{"compound": "C1 Mn2 Zn1", "space_group": "#194", "system": "(20-21) slab", "method": "r²SCAN", "γ_surf [J/m²]": 1.61}
{"compound": "CaGa2O4", "space_group": "Fd-3m", "system": "(100) surface", "method": "r²SCAN", "γ_surf [J/m²]": 0.72}
{"compound": "Pd2 S3", "space_group": "#59", "system": "(001) slab", "method": "r2SCAN+rVV10", "γ_surf [J/m²]": 0.13}
{"compound": "Mg4 S1 Se3", "space_group": "#221", "system": "(310) slab", "method": "r2SCAN+rVV10", "γ_surf [J/m²]": 0.69}
{"compound": "Pd1 Re3 Ti4", "space_group": "#123", "system": "(421) slab", "method": "r²SCAN", "γ_surf [J/m²]": 2.96}
{"compound": "BiCu2SbS4", "space_group": "Cm", "system": "(100) surface", "method": "r2SCAN+D4", "γ_surf [J/m²]": 0.31}
{"compound": "Ba4 Cs2 Cu1 Ge4 Si25 Zn4", "space_group": "#82", "system": "(211) slab", "method": "r²SCAN", "γ_surf [J/m²]": 0.91}
{"compound": "delta-Pd2Al3", "space_group": "P-3m1", "system": "(11-20) surface", "method": "r²SCAN", "γ_surf [J/m²]": 1.50}
{"compound": "Sr2SiO4", "space_group": "Pnma", "system": "(011) surface", "method": "r²SCAN", "remark": "perhaps lowered by a distortion", "γ_surf [J/m²]": 1.01}
{"compound": "Ac1 Ni1 Ru1", "space_group": "#74", "system": "(101) slab", "method": "r²SCAN", "γ_surf [J/m²]": 1.00}
{"compound": "spinel trihafnium tetranitride", "system": "(311) slab", "method": "r²SCAN", "γ_surf [J/m²]": 2.05}
{"compound": "Cd14 Ge1 Te16", "space_group": "#25", "system": "(001) slab", "method": "r2SCAN+rVV10", "γ_surf [J/m²]": 0.43}